Calculated properties

ZnO in P63mc, Br substituting for O at an IDB*-type inversion domain boundary on (10-10), charge +1 | PBEsol on r²SCAN geometries (remark: not checked against measurements) | ΔE_seg (site adjacent to the fault plane, nearest position, negative = segregation favored) -0.057 eV
AlRu in Pm-3m, Ga substituting for Al at the (110) antiphase boundary, with a shift of 1/2[1-11], after sliding sideways from the ideal structure | PBEsol on r²SCAN geometries (remark: not checked against measurements) | ΔE_seg (site adjacent to the fault plane, nearest position, negative = segregation favored) -0.061 eV
GaN in P63mc, N vacancy at the I1 stacking fault on (0001), charge +1 | HSE06 on r²SCAN geometries (remark: not checked against measurements) | dopant segregation energy at the site closest to the fault plane, taken from the side of the polar fault with the lower dopant energy, negative values meaning segregation is favored 0.036 eV | minimum segregation energy over sites near the planar fault, for the side of the polar fault on which the defect has the lower energy, negative if bound to the fault -0.005 eV
AlN in P63mc, interstitial Li at the I1 stacking fault on (0001), charge +1 | PBEsol on r²SCAN geometries (remark: not checked against measurements) | minimum segregation energy over sites in the planar fault, for the side of the polar fault on which the defect has the lower energy, negative if bound to the fault -0.203 eV
Rh in Fm-3m, Rh-site S at the (111) ISF | r2SCAN (remark: not checked against measurements; a lower structure may be missing) | ΔE_seg (site adjacent to the fault plane, nearest position, negative = segregation favored) -0.160 eV
ZnSe in F-43m, F on Se's site at the coherent twin boundary on (111), a rotation twin, charge +1 | r2SCAN (remark: not checked against measurements) | dopant segregation energy at the site closest to the fault plane, taken from the side of the polar fault with the lower dopant energy, negative values meaning segregation is favored -0.020 eV
Ir in Fm-3m, Ir-site Pt at the (111) ISF | PBEsol on r²SCAN geometries (remark: not checked against measurements) | ΔE_seg (site adjacent to the fault plane, nearest position, negative = segregation favored) -0.029 eV
SiC in F-43m, C-site N at the (111) ISF, charge +1 | HSE06 on r²SCAN geometries (VASP) (remark: not checked against measurements; uncertain by about 0.01 eV from the potential step across the fault) | dopant segregation energy at the site closest to the fault plane, taken from the side of the polar fault with the lower dopant energy, negative values meaning segregation is favored 0.177 eV | minimum segregation energy over sites near the planar fault, for the side of the polar fault on which the defect has the lower energy, negative if bound to the fault -0.002 eV